## GeIn2Te4 in I-4
WC results
mean electron effective mass: 0.55 electron masses

## Cd3HgSeS3 in P1
r²SCAN results
mean electron effective mass: 0.09 electron masses

## SrIn2SnO6 in R-3, +1% biaxial strain in the (0001) plane
r²SCAN results
mean electron effective mass: 0.33 electron masses

## ZnTe in P6_422, under biaxial strain of -1.2% in the (11-20) plane
PBEsol results
mean electron effective mass: 0.06 electron masses
experimental value: unstrained ZnTe (cubic, F-43m): electron mass = 0.122 m_e